r²SCAN predicts that CuLiPd in P4mm has a shear modulus of 32 GPa and a Young's modulus of 87 GPa.